DFT results

| compound | symmetry | case | theory | result |
|---|---|---|---|---|
| CuK | Fm-3m | no spin | r2SCAN | D_calc 2.26 g/cm³; atomisation energy per atom 1.72 eV/atom |
| La2OTe2 | Ibam | - | r2SCAN | D_calc 6.40 g/cm³; energy relative to competing phases 46 meV atom⁻¹; atomisation energy per atom 5.60 eV/atom |
| ordered Zr0.5Ti0.5C | R-3m | - | r2SCAN | D_calc 5.83 g/cm³; energy relative to competing phases 64 meV atom⁻¹; atomisation energy per atom 7.33 eV/atom; electronic DOS g(EF) 0.13 per eV per atom |
| LuNaO2 | R-3m | - | r²SCAN+rVV10 | D_calc 7.38 g/cm³; atomisation energy per atom 5.94 eV/atom |
| Y3SrSi4 | Imm2 | - | r²SCAN+rVV10 | D_calc 4.24 g/cm³; energy relative to competing phases 68 meV atom⁻¹; atomisation energy per atom 5.05 eV/atom; electronic DOS g(EF) 0.43 per eV per atom |
| SnCaN2 | R-3m | - | r²SCAN+rVV10 | D_calc 5.98 g/cm³; energy relative to competing phases -126 meV atom⁻¹; atomisation energy per atom 4.50 eV/atom |
| Ba3Ge2S2 | P2/c | - | r2SCAN | D_calc 4.30 g/cm³; energy relative to competing phases 122 meV atom⁻¹; atomisation energy per atom 4.36 eV/atom |
| Cu2Pt | Pmmm | - | r2SCAN | D_calc 13.89 g/cm³; atomisation energy per atom 4.64 eV/atom; electronic DOS g(EF) 0.425 per eV per atom |
| Fe6SiSb3 | P63/m | - | r2SCAN | D_calc 7.12 g/cm³; energy relative to competing phases 133 meV atom⁻¹; atomisation energy per atom 3.99 eV/atom; electronic DOS g(EF) 0.47 per eV per atom |
| In37Sc47Li6Cs6Te96 | P-3m1 | - | r²SCAN+rVV10 | D_calc 5.51 g/cm³; electronic DOS g(EF) 0.02 per eV per atom |
| ZnAgYF6 | P3 | - | r2SCAN | D_calc 5.82 g/cm³; atomisation energy per atom 4.55 eV/atom |
| Pa3Y4As7 | I4/mmm | - | r2SCAN | D_calc 7.63 g/cm³; energy relative to competing phases 8 meV atom⁻¹; atomisation energy per atom 5.53 eV/atom; electronic DOS g(EF) 0.51 per eV per atom |